{"compound": "extra O atom at an interstitial site near the amorphous HfO2/amorphous In3GaZn2O8 interface", "system": "1.4 Å from interface 2 inside amorphous HfO2, coordinated by 2 Hf + 1 O in the 0 charge state and by 2 Hf + 1 Zn in the -2 state", "method": "HISS", "remark": "one site in one model; the defect moves or rebonds away from this site; not converged with the cell's size; the same calculation in HSE06 missed its lab check", "disproportionation energy U_eff for 2 D^q → D^(q+1) + D^(q−1), q = -1 [eV]": -1.97}